{"compound": "HfO4Zr", "space_group": "P-1, No. 2", "system": "B on the Zr site, chemically ordered alloy, μ − μ_element = 0 eV for B and 0 eV for Zr", "method": "r²SCAN with HSE06 band edges + a polaron self-interaction correction", "remark": "not checked against measurements", "formation energy at the VBM for charge state 0 [eV]": 7.21}